Relaxed structures from a DFT study of Ga on Hf's site near the interface of amorphous HfO2 on amorphous InGaZn4O7

They can include metastable forms and reference structures, such as a clean host or a free molecule. Learned potentials proposed many of the starting structures, and made any amorphous part.

A periodic cell (Ga12Hf39In11O157Zn44, charge +2, net moment 1 μB), relaxed in HSE06:
263
Lattice="11 0 0 0 11 0 0 0 26.5684" pbc="T T T"
O 4.39 8.622 0.128
O 10.959 7.115 0.503
O 2.973 6.473 0.605
O 9.732 9.497 0.819
In 1.49 2.493 0.869
O 6.781 8.971 0.894
Zn 7.348 7.103 1.097
Zn 0.193 10.77 1.056
O 6.181 5.543 1.282
Zn 5.909 1.798 1.43
Zn 2.87 8.362 1.429
O 1.306 4.466 1.463
O 1.873 9.952 1.538
In 8.004 10.502 1.549
O 5.166 10.985 1.505
Zn 4.428 6.012 1.939
O 10.885 1.568 2.012
Zn 3.332 0.054 2.198
Zn 10.194 7.901 2.155
O 7.836 1.424 2.256
O 2.642 1.858 2.489
Zn 5.553 9.15 2.495
O 5.402 3.239 2.578
Ga 9.318 2.351 2.747
O 8.909 4.111 2.664
Zn 6.929 4.369 2.677
O 8.452 7.23 2.759
O 4.252 7.803 2.843
Zn 1.485 5.165 3.214
O 3.466 5.425 3.597
O 0.125 6.504 3.64
O 7.069 9.95 3.558
Zn 0.997 1.838 3.732
In 3.75 3.215 3.737
O 10.269 9.162 3.903
O 4.012 10.554 4.032
In 9.066 5.681 4.105
Zn 5.804 0.22 4.4
O 1.743 3.526 4.433
Zn 8.225 8.63 4.373
O 9.97 1.869 4.485
O 7.111 4.867 4.601
Ga 3.654 7.065 4.551
O 2.205 8.336 4.595
Zn 10.139 10.932 4.71
Ga 0.413 7.944 4.763
O 5.031 2.074 5.04
O 1.291 0.295 5.108
Ga 2.746 10.018 5.183
Zn 6.379 3.366 5.482
O 8.298 7.174 5.651
O 5.066 7.39 5.673
O 10.064 4.94 5.847
Zn 1.063 4.656 5.92
Zn 6.539 6.143 6.041
Zn 9.581 3.044 6.087
O 8.928 10.448 6.134
O 2.369 6.056 6.299
O 6.027 10.857 6.391
O 0.088 7.927 6.569
Ga 1.206 1.322 6.669
Zn 5.382 8.985 6.716
Zn 4.684 1.315 6.777
O 7.782 2.421 6.752
O 0.467 2.959 6.934
O 5.401 4.521 6.896
O 3.301 9.495 6.9
Ga 7.696 0.513 6.96
In 9.493 6.539 7.296
Zn 10.183 9.549 7.346
O 2.874 1.125 7.434
Zn 3.73 5.282 7.467
Zn 1.996 7.625 7.553
O 0.194 0.225 7.753
O 7.695 5.488 7.988
O 6.369 8.329 8.316
In 6.63 3.637 8.407
O 5.261 2.028 8.521
Ga 2.662 10.435 8.485
Zn 0.661 3.886 8.716
O 10.709 5.584 8.745
O 7.705 0.258 8.773
O 3.537 6.866 8.827
O 9.397 8.385 8.752
O 2.627 4.135 8.914
O 1.518 9.021 8.906
Zn 3.327 2.337 9.214
Zn 4.646 8.348 9.383
Ga 0.272 0.9 9.469
In 6.765 6.454 9.546
Zn 5.753 0.521 9.61
O 4.21 10.232 9.614
O 10.716 2.577 9.81
In 7.714 9.347 9.792
O 2.067 0.737 9.86
O 5.392 4.906 10.047
In 10.915 8.916 10.259
O 7.384 3.101 10.421
In 3.345 5.505 10.432
O 10.145 10.864 10.429
Zn 8.255 1.325 10.481
Ga 10.268 5.921 10.466
O 6.121 8.005 10.79
O 8.419 6.127 10.883
O 4.048 2.09 11.066
O 0.462 7.14 11.149
O 6.891 10.977 11.118
Zn 5.561 3.325 11.315
O 8.92 8.888 11.505
In 3.352 10.964 11.535
Zn 8.414 4.276 11.62
Zn 10.752 2.628 11.748
O 10.409 4.556 11.721
O 3.706 6.98 11.977
O 1.609 9.841 12.028
O 2.329 4.617 12.076
Zn 2.049 7.978 12.164
O 9.104 1.566 12.347
Zn 9.478 10.592 12.292
Zn 2.704 2.662 12.416
Ga 5.193 7.967 12.405
Zn 8.28 7.395 12.517
O 4.726 9.718 12.642
O 0.985 1.847 12.983
Zn 0.649 5.437 13.02
Zn 6.402 10.782 12.978
O 5.111 3.969 13.152
O 6.467 7.07 13.41
O 3.72 0.92 13.456
O 8.156 4.136 13.569
Zn 3.431 5.014 13.673
Zn 1.089 10.809 13.739
O 6.608 1.62 13.829
O 1.44 7.127 13.801
Ga 8.321 2.299 13.878
Zn 6.433 5.096 13.893
O 9.426 6.747 13.949
O 10.155 9.932 13.994
Zn 10.777 8.059 14.337
O 7.093 9.575 14.391
O 2.855 3.164 14.467
Hf 4.785 2.246 14.598
O 10.995 4.428 14.623
Zn 4.1 10.285 14.652
Hf 0.906 2.616 14.964
O 4.521 8.292 14.968
O 2.239 9.697 14.993
O 9.611 2.091 15.209
Hf 9.24 5.231 15.27
O 3.161 5.738 15.458
Hf 2.595 7.693 15.474
Hf 6.45 7.804 15.481
Hf 8.736 10.121 15.495
O 0.896 0.742 15.567
O 7.112 5.886 15.553
O 4.854 0.768 16.003
O 5.052 3.732 16.019
O 0.647 7.967 16.179
O 8.347 8.31 16.237
O 7.771 0.626 16.429
O 8.097 3.913 16.411
O 1.724 3.149 16.784
O 10.196 9.933 16.844
Hf 1.27 10.205 16.883
Hf 3.283 4.39 16.98
O 9.711 6.006 17.047
O 5.394 6.725 17.143
O 6.077 9.52 17.114
Hf 8.872 2.217 17.18
O 2.901 8.661 17.331
Hf 6.491 4.825 17.358
Hf 10.184 7.891 17.591
Hf 6.063 0.696 17.664
O 10.32 3.538 17.984
O 1.893 0.628 18.061
O 5.225 9.57 18.1
O 7.035 2.504 18.184
O 2.784 5.986 18.198
O 10.114 1.059 18.36
O 4.79 4.223 18.442
Hf 4.077 7.5 18.443
Hf 0.886 2.224 18.54
O 0.466 9.211 18.747
O 7.622 5.735 18.754
O 8.78 8.584 18.934
O 7.464 0.138 19.078
Hf 9.535 5.077 19.125
O 0.14 6.57 19.122
O 2.265 3.689 19.227
O 4.935 1.333 19.285
Hf 9.365 10.539 19.555
O 5.616 7.477 19.84
Hf 4.156 3.23 20.119
Hf 1.707 5.536 20.066
O 8.687 3.464 20.175
O 2.875 7.533 20.328
Hf 7.662 7.686 20.322
Hf 7.23 1.912 20.383
Hf 1.293 8.964 20.498
O 2.592 10.457 20.47
O 0.644 2.003 20.555
O 10.895 4.616 20.735
Ga 4.381 0.177 20.782
O 8.985 1.017 20.903
O 8.949 6.344 20.915
O 5.927 3.441 21.029
O 10.96 10.414 21.029
O 3.493 4.943 21.127
O 3.416 1.73 21.344
O 8.43 9.463 21.259
O 6.123 0.587 21.486
Hf 9.982 2.697 21.573
Hf 4.718 7.498 21.689
O 4.726 9.545 21.756
Hf 1.651 0.775 21.851
O 10.977 8.035 22.019
O 1.39 6.002 22.217
O 6.697 8.053 22.174
Hf 10.201 5.888 22.447
O 7.865 2.584 22.569
O 5.72 5.92 22.574
Hf 9.858 9.911 22.779
Hf 6.531 10.1 22.773
O 10.874 1.166 22.949
Hf 6.53 4.111 22.917
O 1.773 9.713 22.874
O 1.736 3.332 23.015
Hf 2.971 4.75 23.114
O 10.267 3.952 23.167
O 3.501 7.285 23.281
O 8.244 5.527 23.4
Hf 1.461 7.727 23.489
O 8.263 10.937 23.514
O 4.621 3.535 23.615
O 2.355 1.041 23.791
O 8.787 8.349 23.801
Hf 7.107 7.106 24.099
O 5.723 0.59 24.221
O 10.89 6.713 24.422
Hf 0.547 2.483 24.5
O 5.948 8.888 24.479
O 10.879 9.585 24.601
Hf 7.743 1.524 24.662
Hf 4.06 1.93 24.85
O 2.405 5.746 24.812
O 7.187 3.591 24.896
Zn 9.139 4.152 24.872
Hf 1.867 10.458 24.952
O 9.535 2.104 25.077
O 5.58 6.126 25.203
O 2.184 8.455 25.252
Hf 3.904 7.201 25.435
O 2.407 2.917 25.629
Hf 9.837 8.119 25.619
O 3.664 0.056 25.74
O 10.979 4.115 25.715
O 8.188 7.006 25.888
O 0.822 0.858 26.024
Hf 5.54 10.195 26.082
Zn 5.925 4.42 26.223
O 7.301 0.369 26.279
O 5.167 2.599 26.34
Hf 1.1 5.624 26.409

A periodic cell (Ga12Hf39In11O157Zn44, charge +1), relaxed in HSE06:
263
Lattice="11 0 0 0 11 0 0 0 26.5684" pbc="T T T"
O 4.378 8.653 0.171
O 10.974 7.146 0.488
O 2.96 6.532 0.628
In 1.46 2.511 0.838
O 9.744 9.522 0.77
O 6.784 8.998 0.882
Zn 0.223 10.774 1.009
Zn 7.358 7.123 1.054
O 6.179 5.57 1.281
Zn 5.905 1.831 1.405
O 1.316 4.485 1.445
Zn 2.854 8.388 1.443
O 5.155 0.017 1.505
In 8.018 10.535 1.483
O 1.849 9.958 1.638
Zn 4.419 6.034 1.925
O 10.873 1.584 1.98
Zn 10.188 7.925 2.13
Zn 3.325 0.081 2.203
O 7.833 1.448 2.204
O 2.622 1.884 2.47
Zn 5.572 9.177 2.472
O 5.393 3.256 2.58
Ga 9.309 2.367 2.724
O 8.893 4.125 2.665
Zn 6.912 4.395 2.679
O 8.449 7.245 2.738
O 4.285 7.826 2.845
Zn 1.48 5.173 3.206
O 7.081 9.98 3.54
O 3.459 5.451 3.603
O 0.112 6.497 3.638
Zn 0.986 1.845 3.713
In 3.735 3.228 3.73
O 10.271 9.156 3.888
O 4 10.565 4.032
In 9.048 5.7 4.101
Zn 5.798 0.218 4.393
O 1.727 3.534 4.432
Zn 8.216 8.641 4.354
O 9.957 1.869 4.46
Ga 3.696 7.104 4.515
O 7.09 4.877 4.61
O 2.207 8.32 4.607
Zn 10.133 10.928 4.685
Ga 0.408 7.934 4.756
O 5.012 2.073 5.03
O 1.273 0.296 5.101
Ga 2.732 10.019 5.173
Zn 6.354 3.37 5.479
O 8.281 7.184 5.641
O 5.053 7.385 5.703
O 10.025 4.936 5.846
Zn 1.02 4.639 5.934
Zn 9.55 3.039 6.069
Zn 6.527 6.139 6.073
O 8.924 10.451 6.115
O 2.297 6.015 6.389
O 6.021 10.854 6.385
O 0.056 7.914 6.555
Ga 1.178 1.314 6.67
O 7.76 2.419 6.741
Zn 5.36 8.99 6.747
Zn 4.659 1.304 6.763
Ga 7.691 0.512 6.944
O 0.422 2.943 6.943
O 5.356 4.5 6.896
O 3.315 9.518 6.88
In 9.461 6.533 7.304
Zn 10.171 9.544 7.335
O 2.847 1.127 7.427
Zn 3.693 5.257 7.501
Zn 1.939 7.566 7.589
O 0.162 0.227 7.757
O 7.631 5.507 7.982
In 6.579 3.634 8.415
O 6.345 8.323 8.35
O 5.241 2.002 8.512
Ga 2.66 10.415 8.463
Zn 0.626 3.844 8.741
O 9.385 8.364 8.729
O 7.716 0.245 8.756
O 10.638 5.52 8.757
O 2.592 4.099 8.934
O 3.499 6.84 8.898
O 1.492 9.01 8.861
Zn 3.315 2.312 9.22
Zn 4.628 8.317 9.43
Ga 0.264 0.868 9.485
Zn 5.77 0.488 9.57
In 6.74 6.411 9.606
O 4.218 10.22 9.57
In 7.695 9.308 9.777
O 2.065 0.705 9.853
O 10.752 2.538 9.905
O 5.349 4.859 10.04
In 10.908 8.87 10.249
Zn 8.247 1.351 10.447
O 7.361 3.104 10.412
O 10.139 10.808 10.419
In 3.299 5.438 10.467
Ga 10.251 5.853 10.495
O 6.059 7.934 10.838
O 8.404 6.063 10.911
O 4.032 2.082 11.072
O 0.484 7.081 11.09
O 6.913 10.963 11.098
Zn 5.555 3.32 11.363
O 8.883 8.8 11.475
In 3.371 10.959 11.5
Zn 8.404 4.219 11.677
O 10.408 4.505 11.771
Zn 10.787 2.573 11.87
O 1.641 9.76 11.911
O 2.271 4.554 12.121
O 3.695 6.845 12.107
Zn 2.045 7.897 12.129
Zn 9.295 10.57 12.202
O 9.075 1.586 12.323
Zn 2.747 2.624 12.496
Ga 5.154 7.928 12.498
O 4.686 9.693 12.532
Zn 8.24 7.334 12.56
Zn 6.284 10.811 12.935
Zn 0.554 5.445 13.101
O 0.994 1.739 13.183
O 5.125 3.997 13.169
O 3.802 0.927 13.46
O 6.446 7.026 13.476
Zn 0.997 10.742 13.511
O 8.168 4.098 13.612
Zn 3.488 5.131 13.602
O 6.57 1.624 13.823
O 1.343 7.189 13.793
O 10.149 9.986 13.842
Ga 8.303 2.269 13.919
O 9.525 6.635 13.888
Zn 6.442 5.046 14.082
Zn 10.668 8.134 14.318
O 7.089 9.62 14.263
O 2.936 3.161 14.475
Hf 4.84 2.272 14.709
O 10.976 4.259 14.693
Zn 3.989 10.346 14.698
O 4.394 8.358 14.801
O 2.018 9.94 15
Hf 1.13 2.689 15.128
O 9.406 1.535 15.212
Hf 8.661 10.386 15.312
Hf 9.263 5.223 15.352
O 3.114 5.858 15.386
Hf 2.519 7.776 15.421
Hf 6.41 7.873 15.536
O 7.271 5.929 15.66
O 5.186 3.862 15.986
O 8.39 8.391 16.026
O 4.706 0.775 16.087
O 0.574 8.06 16.175
O 8.225 3.733 16.267
O 7.466 0.559 16.45
O 1.114 1.19 16.5
O 10.155 10.066 16.573
O 1.872 3.546 16.842
O 5.312 6.631 17.015
O 5.815 9.163 17.016
Hf 1.179 10.185 16.962
Hf 3.465 4.774 17.095
O 9.816 6.044 17.116
O 2.813 8.8 17.232
Hf 8.702 2.012 17.309
Hf 6.636 4.744 17.416
Hf 9.899 8.064 17.377
Hf 5.831 0.151 17.701
O 10.336 3.517 18.119
Hf 4.456 8.046 18.223
O 10.198 1.044 18.327
O 2.954 6.261 18.325
Hf 0.93 2.307 18.391
O 7.324 3.006 18.405
O 4.907 4.289 18.481
O 0.105 9.344 18.634
O 1.999 0.253 18.665
O 7.707 5.884 18.756
O 8.56 8.703 18.781
O 7.618 0.484 18.872
O 4.797 9.967 19.043
O 5.156 1.574 19.132
O 2.346 3.745 19.25
Hf 9.563 5.111 19.221
O 0.325 6.874 19.419
Hf 9.372 10.586 19.548
O 5.621 7.451 19.821
O 2.23 10.489 19.87
Hf 4.21 3.19 20.055
Hf 1.902 5.632 20.079
Hf 7.651 7.704 20.271
Hf 0.983 8.649 20.309
O 0.723 1.991 20.436
Hf 7.247 2.046 20.367
O 8.698 3.67 20.435
Ga 4.522 0.049 20.503
O 2.77 7.673 20.55
O 10.996 4.67 20.705
O 9.031 1.121 20.863
O 9.006 6.423 20.913
O 10.949 10.354 21.009
O 3.437 1.484 21.098
O 5.896 3.465 21.097
O 3.592 5.023 21.148
O 8.537 9.425 21.134
O 6.198 0.506 21.302
Hf 10.149 2.724 21.491
Hf 4.676 7.554 21.636
Hf 1.646 0.658 21.735
O 4.551 9.6 21.838
O 10.931 8.018 22.034
O 6.667 8.198 22.131
O 1.417 6.013 22.266
Hf 10.246 5.892 22.439
O 7.739 2.517 22.64
O 5.818 6.008 22.561
O 1.837 9.744 22.722
Hf 9.792 9.88 22.724
Hf 6.329 10.2 22.797
O 10.955 1.213 22.857
Hf 6.56 4.149 22.944
O 1.819 3.392 22.994
O 10.319 3.934 23.139
Hf 3.038 4.83 23.119
O 3.544 7.225 23.291
O 8.294 5.532 23.42
Hf 1.519 7.789 23.403
O 8.186 10.886 23.453
O 4.659 3.585 23.639
O 2.397 1.063 23.688
O 8.816 8.321 23.753
Hf 7.099 7.15 24.024
O 5.668 0.628 24.188
Hf 0.593 2.526 24.422
O 10.97 6.739 24.418
O 5.877 8.88 24.507
O 10.928 9.582 24.507
Hf 7.779 1.546 24.585
Hf 4.052 1.975 24.832
O 7.227 3.608 24.937
Zn 9.165 4.163 24.856
O 2.49 5.728 24.879
Hf 1.886 10.508 24.853
O 9.577 2.083 24.995
O 5.608 6.148 25.192
O 2.255 8.516 25.162
Hf 3.936 7.235 25.435
O 2.393 2.912 25.609
Hf 9.871 8.124 25.568
O 3.645 0.09 25.726
O 10.993 4.124 25.696
O 8.199 7.062 25.852
O 0.842 0.849 25.978
Hf 5.514 10.217 26.092
O 7.273 0.384 26.225
Zn 5.941 4.446 26.212
O 5.146 2.636 26.336
Hf 1.114 5.649 26.387

A periodic cell (Ga12Hf39In11O157Zn44, net moment 1 μB), relaxed in HSE06:
263
Lattice="11 0 0 0 11 0 0 0 26.5684" pbc="T T T"
O 4.402 8.604 0.108
O 10.957 7.112 0.52
O 2.95 6.483 0.634
In 1.472 2.5 0.814
O 9.734 9.499 0.833
O 6.794 8.969 0.875
Zn 0.196 10.772 1.01
Zn 7.347 7.094 1.065
O 6.174 5.538 1.3
Zn 5.897 1.783 1.385
O 1.304 4.463 1.449
Zn 2.855 8.377 1.365
In 8.003 10.515 1.509
O 5.152 10.972 1.495
O 1.854 9.949 1.572
Zn 4.413 6.011 1.921
O 10.873 1.576 1.989
Zn 3.325 0.062 2.178
O 7.825 1.425 2.246
Zn 10.179 7.913 2.152
Zn 5.563 9.172 2.44
O 2.619 1.867 2.461
O 5.388 3.213 2.572
Ga 9.309 2.345 2.735
O 8.886 4.103 2.679
Zn 6.905 4.353 2.687
O 8.44 7.222 2.757
O 4.272 7.824 2.808
Zn 1.48 5.161 3.202
O 7.067 9.952 3.549
O 3.459 5.448 3.612
Zn 0.987 1.834 3.705
In 3.732 3.207 3.724
O 0.113 6.476 3.663
O 10.269 9.137 3.914
O 3.985 10.562 4.027
In 9.038 5.679 4.11
Zn 5.787 0.199 4.391
O 1.729 3.521 4.434
Zn 8.205 8.618 4.36
O 9.96 1.854 4.474
Ga 3.71 7.123 4.479
O 7.075 4.86 4.614
O 2.208 8.31 4.625
Zn 10.13 10.914 4.699
Ga 0.41 7.915 4.777
O 5.003 2.064 5.039
O 1.27 0.287 5.108
Ga 2.731 10.015 5.182
Zn 6.345 3.357 5.495
O 8.265 7.169 5.654
O 5.049 7.391 5.688
Zn 1.005 4.622 5.934
O 10.008 4.92 5.855
Zn 9.543 3.022 6.077
Zn 6.512 6.13 6.072
O 8.923 10.447 6.132
O 2.255 5.989 6.444
O 6.019 10.845 6.384
O 0.042 7.907 6.572
Ga 1.175 1.307 6.674
O 7.753 2.411 6.748
Zn 4.654 1.285 6.768
Zn 5.351 8.981 6.763
O 0.415 2.933 6.949
O 5.354 4.509 6.906
O 3.326 9.536 6.888
Ga 7.683 0.504 6.955
In 9.45 6.527 7.311
O 2.843 1.132 7.436
Zn 10.164 9.54 7.356
Zn 3.682 5.247 7.512
Zn 1.903 7.53 7.637
O 0.166 0.22 7.768
O 7.633 5.503 8
In 6.576 3.638 8.429
O 6.338 8.32 8.364
O 5.245 1.998 8.508
Ga 2.659 10.413 8.475
Zn 0.637 3.851 8.741
O 7.71 0.24 8.765
O 10.652 5.533 8.753
O 9.382 8.366 8.752
O 2.599 4.097 8.947
O 3.501 6.843 8.915
O 1.486 9.008 8.871
Zn 3.321 2.311 9.223
Ga 0.268 0.875 9.492
Zn 4.627 8.32 9.463
Zn 5.768 0.499 9.594
In 6.738 6.421 9.619
O 4.216 10.223 9.583
In 7.69 9.311 9.803
O 2.068 0.709 9.861
O 10.75 2.547 9.893
O 5.358 4.86 10.046
In 10.908 8.888 10.278
O 7.369 3.103 10.414
O 10.138 10.829 10.437
Zn 8.257 1.347 10.461
In 3.312 5.444 10.484
Ga 10.252 5.867 10.488
O 8.411 6.078 10.911
O 6.065 7.946 10.86
O 4.057 2.082 11.066
O 0.486 7.088 11.098
O 6.918 10.968 11.11
Zn 5.573 3.324 11.382
O 8.9 8.819 11.494
In 3.378 10.966 11.52
Zn 8.407 4.23 11.678
O 10.411 4.517 11.756
Zn 10.779 2.587 11.859
O 1.64 9.766 11.905
O 2.278 4.569 12.117
O 3.709 6.866 12.11
Zn 2.055 7.907 12.138
Zn 9.311 10.583 12.242
O 9.075 1.595 12.333
Zn 2.763 2.636 12.477
Ga 5.162 7.944 12.547
O 4.715 9.716 12.541
Zn 8.259 7.348 12.574
Zn 6.316 10.815 12.962
O 1.004 1.752 13.139
Zn 0.522 5.493 13.096
O 5.135 4.019 13.171
O 3.786 0.938 13.464
O 6.481 7.039 13.484
Zn 1.007 10.759 13.516
O 8.164 4.103 13.601
Zn 3.482 5.13 13.623
O 6.559 1.637 13.814
O 1.361 7.2 13.799
Ga 8.294 2.276 13.936
O 9.549 6.644 13.889
O 10.17 9.993 13.875
Zn 6.451 5.065 14.08
O 7.145 9.621 14.28
O 2.953 3.184 14.444
Zn 10.682 8.14 14.367
Hf 4.839 2.282 14.722
O 10.955 4.285 14.659
Zn 4.018 10.352 14.709
O 4.435 8.355 14.773
O 2.044 9.933 14.974
Hf 1.129 2.735 15.066
O 9.389 1.527 15.215
Hf 9.258 5.237 15.369
O 3.129 5.855 15.409
Hf 2.559 7.775 15.424
Hf 8.691 10.382 15.378
Hf 6.47 7.891 15.562
O 7.282 5.934 15.66
O 5.178 3.859 16.011
O 4.724 0.77 16.072
O 8.435 8.381 16.105
O 8.207 3.73 16.246
O 0.621 8.037 16.187
O 1.001 1.211 16.345
O 7.473 0.566 16.48
O 10.199 10.039 16.613
O 1.854 3.558 16.795
Hf 1.225 10.227 16.923
O 5.35 6.654 17.013
O 5.847 9.179 17.024
Hf 3.455 4.78 17.145
O 9.818 6.04 17.119
O 2.87 8.834 17.2
Hf 8.705 2.04 17.334
Hf 6.636 4.766 17.431
Hf 10.026 8.043 17.471
Hf 5.825 0.196 17.745
O 10.288 3.531 18.105
O 2.146 0.605 18.215
Hf 4.497 8.071 18.208
O 10.216 1.051 18.328
O 2.967 6.313 18.321
Hf 0.94 2.36 18.351
O 7.379 3.074 18.447
O 4.926 4.351 18.5
O 0.269 9.403 18.643
O 7.712 5.939 18.769
O 7.635 0.514 18.889
O 8.695 8.736 18.876
O 5.204 1.664 19.062
O 4.809 9.984 19.053
O 2.376 3.797 19.167
Hf 9.549 5.111 19.237
O 0.302 6.883 19.333
Hf 9.399 10.636 19.581
O 5.626 7.463 19.826
Hf 4.218 3.16 20.042
Hf 1.881 5.667 20.069
Hf 7.661 7.709 20.273
O 0.779 1.978 20.396
Hf 7.22 2.035 20.402
Hf 1.08 8.746 20.357
O 2.411 10.292 20.375
O 8.71 3.696 20.512
O 2.754 7.566 20.645
Ga 4.344 10.86 20.605
O 0.017 4.674 20.682
O 9.043 1.172 20.866
O 9.016 6.443 20.93
O 10.92 10.344 21.033
O 3.484 1.507 21.12
O 5.888 3.479 21.089
O 3.552 4.974 21.169
O 8.401 9.54 21.231
O 6.127 0.457 21.255
Hf 10.22 2.732 21.47
Hf 1.696 0.655 21.744
Hf 4.686 7.457 21.661
O 4.628 9.479 21.923
O 10.966 8.003 22.055
O 6.71 8.073 22.125
O 1.387 5.944 22.311
Hf 10.221 5.889 22.466
O 5.781 5.95 22.61
O 7.626 2.431 22.662
Hf 6.508 10.12 22.676
Hf 9.854 9.862 22.788
O 10.934 1.176 22.852
O 1.762 3.273 22.916
O 1.747 9.712 22.917
Hf 6.53 4.103 22.964
O 10.31 3.916 23.136
Hf 2.968 4.718 23.107
O 3.552 7.206 23.338
O 8.289 5.487 23.426
Hf 1.538 7.721 23.431
O 8.258 10.86 23.531
O 4.629 3.525 23.632
O 2.397 1.006 23.727
O 8.858 8.252 23.745
Hf 7.114 7.109 24.045
O 5.713 0.571 24.176
Hf 0.57 2.455 24.425
O 10.968 6.708 24.458
O 6.012 8.872 24.475
Hf 7.746 1.512 24.598
O 10.839 9.633 24.642
Hf 4.065 1.893 24.81
Zn 9.162 4.117 24.856
O 2.469 5.658 24.87
Hf 1.873 10.439 24.911
O 9.56 2.068 24.999
O 7.218 3.587 24.955
O 5.614 6.112 25.223
O 2.184 8.428 25.238
Hf 3.92 7.148 25.437
O 2.404 2.882 25.569
Hf 9.867 8.097 25.599
O 3.669 0.028 25.725
O 10.997 4.083 25.702
O 8.197 7.029 25.873
O 0.837 0.852 26.001
Hf 5.552 10.171 26.025
Zn 5.929 4.401 26.228
O 7.261 0.385 26.27
O 5.133 2.595 26.331
Hf 1.091 5.624 26.379
